adsorbed CH2 on Ir(111) with preadsorbed Cl at 7.8 atoms/nm², 1.03 nm² of surface per periodic cell
functional: rev-vdW-DF2
remark: this method missed its lab check on clean surfaces; the layer rearranges into a higher form than its reference, and a lower one may exist; an adsorbed state may be short-lived; the search may have missed a lower arrangement of the layer
ΔE_ads relative to the clean surface (positive = weaker adsorption): 0.75 eV

Ga-Zn-O in the amorphous phase (Ga:Zn at. ratio 2:1), Ga atom (bonded to 4 O; 3.85 Å from the defect) at an O vacancy holding one H (charge -1; as H on metal; the missing O was bonded to 2 Ga and 1 Zn; nearest metals Ga at 1.8 Å, Ga at 1.9 Å, Ga at 3.1 Å, Ga at 3.1 Å and Zn at 3.3 Å)
functional: LAK on r2SCAN geometries
remark: such values missed their lab check; a learned potential made the glass; metals trap two of the electrons
⁷¹Ga quadrupolar coupling constant C_Q: -22.6 MHz

rearranged form of bare monoclinic HfO2(001), then modified (O replaced by 2 F: 8.5 per nm²), recoil ejection of HfF5 from the surface, kick along the outward normal to the group HfF5 as a whole with ligands that it shared with its neighbours, which has 1 Hf-O, 1 Hf-F and 5 F-Hf bonds to the surface and whose Hf lies 1.57 Å below the highest atom, 1.06 nm² cell at 0 K, one trajectory after a recoil of 9.425 eV
functional: r2SCAN molecular dynamics
remark: may be off, as the trajectory didn't conserve energy well
net potential-energy increase ΔEp after 328.64 fs: 6.98 eV
net potential-energy increase ΔEp after 367.64 fs: 6.13 eV

GeTe (germanium(II) telluride) (R3m), polar rhombohedral structure, [2-1-10] uniaxial tension, remaining stresses fully relaxed
functional: DFT-PBEsol
remark: past the first instability in r2SCAN
σ_true (tension, ε = 20%): 8.44 GPa

an N dangling bond (backed by two Si) with added F near the interface of Si3N4 on Si(001), 0.4 Å into the amorphous Si3N4 from interface 1
functional: DFT (r2SCAN)
remark: one site in one model; shallow levels aren't counted; a lower structure may be missing; its depth differs with its charge
stable charge state throughout the Si band gap: 0.00 e

Si dangling bond (backed by one Ge, one O and one Si) with added Cl near the interface of SiO2 on Si0.5Ge0.5(001) strained to Si, 0.7 Å deep in Si0.5Ge0.5, measured from interface 2
functional: hybrid DFT (HSE06)
remark: one site in one model; shallow levels aren't counted; a lower structure may be missing
q (E_VBM ≤ EF ≤ E_CBM, Si0.5Ge0.5): 0.00 e

TiSi2 (Cmcm), Zn migration by the vacancy mechanism, on Si's site, paired with a vacancy of Si, axes a < c < b
functional: optB86b-vdW on r2SCAN geometries
remark: the same calculation in r2SCAN missed its lab check
diffusion activation energy at constant vacancy concentration: 0.79 eV

alpha-aluminum(III) oxide (R-3c), Au_Al, charge -1, spin 1/2, about C1 symmetry, nucleus: O with 3 Al at 1.77 to 1.88 Å and 1 Au at 2.15 Å, 2.15 Å from the atom with the most spin
functional: r2SCAN on HSE06 geometries
remark: in a test radical the isotropic part was over 25% off the all-electron value
¹⁷O hyperfine coupling (Axx + Ayy + Azz)/3: 6.84 MHz
¹⁷O anisotropic HFCC A_aniso (A∥ = A_iso + 2A_aniso): 1.23 MHz

hydroxylated α-cristobalite SiO2(101) (single silanols, 4.9 OH/nm²), N atom (in C12H31GaN3; bonded to 2 C and Ga) of reacted Ga(NEt2)3 (turned into C12H31GaN3 (with H from the slab, on O)), areal coverage of 0.61 per square nanometer
functional: r2SCAN+rVV10
remark: other products may be lower
distance from N to its nearest bonded C neighbour: 1.45 Å
max. N-C bond distance: 1.46 Å
d(N–Ga): 1.84 Å
vertical offset Δz from the highest non-H atom of the pre-adsorption surface: 2.6 Å

ZrO2:Lu (Pca2₁, 6.25% cation-site substitution, 1.56% of O sites vacant for charge balance), lattice-matched to the polar phase's (111) plane under -2% biaxial strain, own minimum-energy orientation, cation disorder from a single Zr30Lu2O63 SQS
functional: DFT-PBEsol
remark: not checked against measurements
energy relative to the polar o-phase (Pca2_1) film: -0.8 meV per formula unit

HfC (hafnium(IV) carbide) (Fm-3m), Nb dissolved, chemical potentials bounded by the elemental phases or spontaneous vacancy formation, competing compounds not considered
functional: DFT (r2SCAN)
remark: not checked against measurements
Hf-rich equilibrium activation enthalpy of interstitial diffusion, with its most stable site as the zero of energy: 11.41 eV
C-rich equilibrium activation enthalpy of interstitial diffusion, with its most stable site as the zero of energy: 12.85 eV

amorphous InGaZnO_x (In/Ga/Zn molar ratio 1/2/1), O atom (bonded to 3 In and 1 Zn; 2.81 Å from the defect) at an O vacancy holding two H (charge 0; as two H on metals; the missing O was bonded to 2 Ga and 1 Zn; nearest metals Zn at 1.7 Å, Ga at 1.9 Å, Ga at 2.1 Å, Ga at 3.1 Å and Zn at 3.3 Å)
functional: DFT (r2SCAN)
remark: such values missed their lab check; a learned potential made the glass
¹⁷O quadrupole coupling constant (C_Q): 2.42 MHz
EFG tensor asymmetry: 0.72